Formula & System & Theory & Remark & Result \\
\hline
non-crystalline SiO$_{2}$ carrying 4.1 Si-CH$_{3}$ terminations per nm² of surface & C atom (in a molecule with no bond to the surface; bonded to H and 2 C; one of 5 alike) of intact adsorbed SiPh(OMe)3, coverage 0.69 per nm² & HSE06 ΔSCF on r²SCAN+rVV10 geometries & not checked against measurements; one small patch, and a learned potential made the glass & core-level C 1s binding-energy shift (relative to C bonded to H and 2 C in gaseous SiPh(OMe)3, 1.39 and 1.39 Å from its heavy neighbours) -1.09 eV \\
a-HfO$_{2}$ functionalized with OH at 6.7 groups/nm² & C atom (bonded to H, O and C) of intact adsorbed benzaldehyde, coverage 0.84 per nm² & PBEsol ΔSCF on r²SCAN+rVV10 geometries & not checked against measurements; one small patch, and a learned potential made the glass; less sure, as electrons probably drifted into a level that the hole pulls down & core-level C 1s binding-energy shift (relative to C bonded to H, O and C in gaseous benzaldehyde) -1.16 eV \\
pristine Ru(0001) & C atom (in CH3; bonded to 3 H, and to 3 Ru of the surface) of reacted AlMe2Cl (split into CH3Al (on Ru), CH3 (on Ru) and Cl (on Ru)), coverage 0.99 per nm² & RPBE ΔSCF on r²SCAN+rVV10 geometries & not checked against measurements; other products may be lower & ΔBE(C 1s) vs. C bonded to 3 H and Al in AlMe2Cl(g) (adsorbate-free surface work function added) -0.83 eV \\
bare Mo(110) & C atom (in C10H9ClHf; bonded to H, 2 C and Hf; one of 7 alike) of reacted HfCp2Cl2 (split into C10H9ClHf (on Mo), H (on Mo) and Cl (on Mo)), coverage 0.89 per nm² & PBEsol ΔSCF on r²SCAN+rVV10 geometries & not checked against measurements; other products may be lower & core-level C 1s binding-energy shift (relative to C bonded to H, 2 C and Hf in gaseous HfCp2Cl2, after adding the adsorbate-free surface's work function) -0.85 eV \\
Si(100)-(2×1), with one H on each dimer atom & C atom (in COS; bonded to O and S, and to Si of the surface) of reacted COS (inserted into a surface Si-Si bond), coverage 0.85 per nm² & HSE06 ΔSCF on r²SCAN+rVV10 geometries & not checked against measurements; other products may be lower; less sure, as electrons probably drifted into a level that the hole pulls down & XPS chemical shift of C 1s vs. C bonded to O and S in the free COS molecule -4.24 eV \\
a-Al$_{2}$O$_{3}$ functionalized with OH at 7.2 groups/nm² & C atom (bonded to H and 2 C, and to Al of the surface) of intact adsorbed MgCp2, coverage 0.90 per nm² & PBEsol ΔSCF on r²SCAN+rVV10 geometries & not checked against measurements; one small patch, and a learned potential made the glass; the surface is metastable, as it has a lower form; partly dissociated, with a bond stretched by over 18%; a bond of the surface opens & carbon 1s core-electron binding energy shift (ΔCEBE) relative to the C site bonded to H, 2 C and Mg in a free magnesocene molecule -1.60 eV \\